DFT results

Boltzmann equation in r2SCAN predicts that AuSc3O6 (space group P-1) has a relative coherence contribution to the lattice thermal conductivity at 300 K (BTE, r2SCAN) of 6.40 %, a ratio of κ_L in the most conductive direction to that in the least conductive at 300 K (Boltzmann transport, r²SCAN) of 1.78, a smallest principal value of the lattice thermal conductivity tensor at 300 K calculated with the r²SCAN functional of 5.29 W/m·K, a r2SCAN Boltzmann-equation mean phonon linewidth relative to frequency at 300 K of 2.40 % and an orientation-averaged phonon thermal conductivity at 300 K from r²SCAN Boltzmann transport calculations of 7.47 W/m·K. DFT-HSE06 gives Sc2(CN2)3 (space group No. 167) a calculated energy gap of 4.71 eV. DFT-r2SCAN gives Mg2AsN3 (space group No. 36) a κ_L along the highest-κ direction at 300 K (r2SCAN, BTE) of 49.07 W/m·K. DFT-r2SCAN predicts that AlTa2O6 (space group Cmmm) has a modulus of rigidity (G) of 128 GPa and a Young's modulus of elasticity of 328 GPa. DFT-HSE06 predicts that MgZnTi2O6 (space group No. 146) (temperature: 300) has a lattice thermal conductivity along the most conductive direction at 300 K from the Boltzmann transport equation with HSE06 of 6.17 W/m·K, an average isotopically pure lattice thermal conductivity at 300 K (BTE, HSE06) of 5.92 W/m·K, a τ_4ph⁻¹/τ_tot⁻¹ for heat-carrying phonons at T = 300 K (HSE06, Boltzmann equation) of 11.3 %, a phonon mean free path at 50% cumulative lattice thermal conductivity at 300 K (BTE, HSE06) of 40.2 nm, an aa component of the lattice thermal conductivity tensor at 300 K (phonon Boltzmann equation, DFT-HSE06) of 6.17 W/m·K and a κ_L along b at 300 K (BTE, HSE06) of 6.17 W/m·K. TASK gives Sr4GeN4 (space group No. 15) a calculated E_g^dir − E_g (TASK) of 0.11 eV. Measurements on CdSe (P63mc) find a band gap of 1.75 eV (wurtzite, 298 K). DD-RSH-CAM with spin-orbit coupling gives wurtzite CdSe (space group P63mc) a calculated energy gap of 1.97 eV. DFT-r2SCAN predicts that Fe2Co2Ge (space group R-3m) has a mean atomic volume of 11.5 Å³/atom. DFT-r2SCAN predicts that Sc2Sn2O7 (space group No. 12) has an E_f of -2.60 eV atom⁻¹. DFT-r2SCAN predicts that Hf5TaC6(131) (space group No. 12) has an E_vac − E_F of 3.71 eV. r2SCAN+DMFT at 600 K with a fixed double counting, paramagnetic, with an assumed rate for phonons gives Tc8Co (space group No. 139) (remark: with mostly assumed scattering) a ρ_DMFT(600 K) of 18 μΩ cm. Measurements on Ca2Nb2O7 (phase not stated) find a band gap of 4.3 eV (powder). DFT-HSE06 gives Ca2Nb2O7 (space group No. 2) a calculated energy gap of 5.74 eV.